Simulation summary

| Compound | Symmetry | Case | Functional | Result |
|---|---|---|---|---|
| orthorhombic As2Be2O7 | Pmn2_1, no. 31 | temperature: 300 | DFT (r2SCAN) | c-axis lattice thermal conductivity at room temperature from the Boltzmann transport equation with r2SCAN 12.88 W m⁻¹ K⁻¹ |
| monoclinic HfN5TaTi3 | Cm, no. 8 | - | linear response in r2SCAN | λ_ep 0.99 |